| formula | symmetry | system | theory | remark | result |
|---|---|---|---|---|---|
| gas-phase dissociative electron attachment e⁻ + IrCp(NMe3) → Ir(NMe3)⁻ (as loosely held pieces) + Cp | - | - | r²SCAN-D4//ωB97X-D3(BJ) | not checked against measurements | thermochemical threshold Eth(0 K) 2.95 eV |
| bare Co(0001) | - | surface Co atom (bonded to 9 Co, and to As of the adsorbate; level with the adsorbate-free surface's top heavy atom; one of 2 alike) beside reacted AsH3 (split into As (on Co) and 3 × H (on Co)), coverage 1.19 per nm² | RPBE ΔSCF on r²SCAN+rVV10 geometries | its lab check passed, but had no case like this; its calibration, in a metal, may not carry over; other products may be lower; about the mean of a spin-split line | EB(Co 2p3/2) (EF = 0, calibrated to one experimental line) 778.22 eV |
| gas-phase reaction Ni(CO)3(SMe2) → Ni(CO)2(SMe2) + CO | - | - | a collision-limit estimate on CCSD(T)//PBE0-D3(BJ) | not checked against measurements | log₁₀ of the upper-bound high-pressure-limit rate coefficient in s⁻¹ at 200 °C 4.7; log₁₀ of the upper-bound high-pressure-limit rate coefficient in s⁻¹ at 300 °C 7.0; log₁₀ of the upper-bound high-pressure-limit rate coefficient in s⁻¹ at 400 °C 8.6 |
| tetragonal Ti2N | P42/mnm | F bound to the Ti vacancy, 5 Ti and 2 N around the F atom, energy to form the vacancy counted, F2 gas as the F source, removed Ti placed in a pure Ti reservoir | RPBE on rescaled r²SCAN geometries | not checked against measurements | E_sol (no ZPE) 0.07 eV; ZPE-corrected solution energy (ZPE from r2SCAN) 0.09 eV |
| amorphous InGaZnO_x (In/Ga/Zn molar ratio 2/3/1) | - | In atom (bonded to 4 O at 2.05 to 2.07 Å), sample 2, generated by quenching, no defect introduced | LAK on r²SCAN geometries | such values missed their lab check, which had only other elements; a learned potential made the glass | ¹¹⁵In NMR quadrupolar coupling parameter C_Q -188 MHz |
| pristine (001) facet of C54-type TiSi2 | - | W atom (bonded to 6 F, and to 2 Si and Ti of the surface) of intact adsorbed WF6, at a coverage of 0.64/nm² | r²SCAN ΔSCF on r²SCAN+rVV10 geometries | not checked against measurements; the thin slab distorts; the surface is metastable, as it has a lower form; at best metastable, as a reacted form is lower; less sure for a transition metal in a compound | tungsten 4f7/2 core-electron binding energy shift (ΔCEBE) from W bonded to 6 F in gaseous WF6, after addition of the work function of the surface without adsorbate -8.84 eV; initial-state component of the W 4f7/2 XPS chemical shift with respect to W coordinated by 6 F in gaseous WF6, after addition of the adsorbate-free substrate's work function -4.81 eV; screening contribution to the W 4f7/2 binding energy shift with respect to W bound to 6 F in gaseous WF6, with the work function of the adsorbate-free surface added -4.03 eV |
| zinc-blende GaAs | F-43m | Ca substitutional on Ga, 1E20 defects/cc, defect charge -1, free-carrier scattering off | PBEsol (partly with r²SCAN force constants) + T-matrix and Boltzmann transport | the same calculation in r2SCAN missed its lab check on dopants that give free carriers; the defect's scattering is probably a little low; from a small supercell, whose images affect the defect strongly | phonon thermal conductivity at 300 K with defect-induced force-constant changes but no mass difference 16.8 W/(m·K) |
| clean Si(001)-2×1, strained by −1.5% in its plane | - | reaction SiH2Cl2(g) → SiHCl2* + H* (dissociative adsorption) at the two atoms of one dimer (bare Si and bare Si), 2.29 nm² cell | transition-state theory on r²SCAN+rVV10 | this method missed its lab check on barriers | log₁₀ of the first-order rate constant for reaction from the adsorbed state, in s⁻¹, at 800 °C 10.7; log₁₀ of the first-order rate constant for reaction from the adsorbed state, in s⁻¹, at 1000 °C 10.9 |